Computed values

Crystal & Symmetry & Theory & Energy of formation [eV per atom] \\
\hline
hexagonal CaNd$_5$In$_3$ & P$\bar{6}$2m & r²SCAN & -0.5 \\